Crystal; Symmetry; Case; Functional; Remark; Result
rhombohedral Ba2BiTaO6; -; Y_Ta center, 1-in-4 replacement; r2SCAN+D3(BJ)-ATM; doubtful; net spin moment of the cell 2 μB
K2NiF4-type Sr2VO4; -; Pt_V center, 1-in-5 replacement; MS-B86bl; doubtful: it includes the strain energy of another functional's geometry; substitution energy 6.08 eV
KTlAu2Te2; P-3m1; neutral K interstitial, 24-atom cell, from the pure elements; HSE06; doubtful: it includes the strain energy of another functional's geometry; formation energy 0.55 eV
rhombohedral Nb3V3IrAu; R3, #146; -; LDA; doubtful: it includes the strain energy of another functional's geometry; energy of mixing from V6IrAu and Nb6IrAu in the Pm-3 structure 42.45 meV/atom
SrNiCuSi; P-6m2; -; r2SCAN; -; "lattice constant a 4.060 Å; lattice constant c 10.58 Å; density 5.230 g/cm³; mean distance to the nearest neighbour 2.524 Å; shortest distance between two atoms 2.353 Å"
orthorhombic SrInP(100) surface; Pnma, #62; 11.1 Å thick; r2SCAN; -; surface energy 0.83 J/m²
rhombohedral BaIrNiZn(11-20) surface; R3m, #160; 6.4 Å thick; BEEF-vdW; doubtful: it includes the strain energy of another functional's geometry; surface energy 0.92 J/m²
orthorhombic MgCdO2(010) surface; Pmmn, #59; 9.0 Å thick; r2SCAN; -; ionization energy 5.16 eV